First-principles data

## the reaction CH3CH(CH2)NC(CH3)O* + O* → CH3CH(CH)NC(CH3)O* + OH* on Co(0001)
r2SCAN+rVV10//rev-vdW-DF2 results
remark: the same calculation in rev-vdW-DF2 missed its lab check
barrier height from the separately adsorbed reactants: 1.11 eV

## the reaction Ti(C2H5)I3* + H* → TiI3* + C2H6* on Al-terminated γ-TiAl(110)
RPBE//rev-vdW-DF2 results
remark: a much lower path may exist
barrier height from the separately adsorbed reactants: 1.26 eV

## conversion of adsorbed Mo(C2H5)Br3 and adsorbed hydrogen into adsorbed MoBr3 and adsorbed C2H6 on Mo(110)
optB88-vdW//rev-vdW-DF2 results
remark: the same calculation in rev-vdW-DF2 missed its lab check; a reactant or product has no intact minimum; further bonds break past the saddle
barrier height from the separately adsorbed reactants: 1.03 eV

## reaction Ir(Cp)* + H* → Ir* + CpH* on Ir(111)
optB88-vdW//rev-vdW-DF2 results
remark: the same calculation in rev-vdW-DF2 missed its lab check; the saddle is only one stage's, and another may be higher; DFT didn't follow the whole path
barrier height from the separately adsorbed reactants: 2.31 eV

## the reaction CHCHCHC(CH)CHC* + O* → CCHCHC(CH)CHC* + OH* on Ru(0001)
RPBE//rev-vdW-DF2 results
barrier height from the separately adsorbed reactants: 1.55 eV

## reaction Rh(C2H4)2(Cp)* + H* → Rh(C2H4)2* + CpH* on Al/Rh-terminated RhAl(110)
rev-vdW-DF2 results
remark: this method missed its lab check; the path may rise further; only an estimate, as no saddle converged
barrier height from the separately adsorbed reactants: 1.20 eV

## the reaction Si2H6* + Cl* → SiH3SiH2* + HCl* on Si-terminated C49-TiSi2(021) (axes a < c < b)
rev-vdW-DF2 results
remark: this method missed its lab check; DFT didn't follow the whole path
barrier height from the separately adsorbed reactants: 0.90 eV

## Langmuir–Hinshelwood reaction between Al(N(CH3)2)2* and CoCl2* yielding Al(N(CH3)2)2Cl* and CoCl* on the Al/Co-terminated CoAl(110) slab
RPBE//rev-vdW-DF2 results
remark: a lower minimum lies just before the saddle
barrier height from the separately adsorbed reactants: 0.41 eV

## reaction Ir(acac)(CO)2* + H* → Ir(CO)2* + Hacac* on Al/Ir-terminated IrAl(110), Hacac: acetylacetone (enol), acac: acetylacetonate
rev-vdW-DF2 results
remark: this method missed its lab check; the saddle is only one stage's, and another may be higher; DFT didn't follow the whole path
barrier height from the separately adsorbed reactants: 1.39 eV

## reaction Rh(cod)(Cp)* + O* → Rh(cod)* + cyclo[CH(O)CHCHCHCH]* on Rh(111), cod: 1,5-cyclooctadiene
optB88-vdW//rev-vdW-DF2 results
remark: the same calculation in rev-vdW-DF2 missed its lab check; only an estimate, as no saddle converged
barrier height from the separately adsorbed reactants: 0.97 eV

## IrCl(CO)3* + SiI3* → Ir(CO)3* + SiClI3* on the Si-terminated IrSi(011) surface (b < a < c)
optB88-vdW//rev-vdW-DF2 results
remark: the same calculation in rev-vdW-DF2 missed its lab check; further bonds break past the saddle
barrier height from the separately adsorbed reactants: 0.99 eV

## reaction Zr(Cp)* + H* → Zr* + CpH* on Si-terminated ZrSi2(021) (axes c < a < b)
optB88-vdW//rev-vdW-DF2 results
remark: the same calculation in rev-vdW-DF2 missed its lab check; only an estimate, as no saddle converged
barrier height from the separately adsorbed reactants: 3.48 eV

## conversion of adsorbed CH3N(CH3)CH2C(CH2)O and adsorbed oxygen into adsorbed CH3N(CH2)CH2C(CH2)O and adsorbed OH on Cu(111)
RPBE//rev-vdW-DF2 results
barrier height from the separately adsorbed reactants: 1.27 eV

## the reaction NiCl* + H* → Ni* + HCl* on Al/Ni-terminated NiAl(110)
RPBE//rev-vdW-DF2 results
remark: only an estimate, as no saddle converged; the top lies below the separated reactants or products
barrier height from the separately adsorbed reactants: 1.22 eV

## the reaction Si2H6* + Br* → SiH3SiH2* + HBr* on Si-terminated hexagonal MoSi2(10-11)
r2SCAN+rVV10//rev-vdW-DF2 results
remark: the same calculation in rev-vdW-DF2 missed its lab check; the surface itself rearranges
barrier height from the separately adsorbed reactants: 1.69 eV

## the reaction CHCHCO* + O* → CCHCO* + OH* on Ni(111)
optB88-vdW//rev-vdW-DF2 results
remark: the same calculation in rev-vdW-DF2 missed its lab check
barrier height from the separately adsorbed reactants: 1.40 eV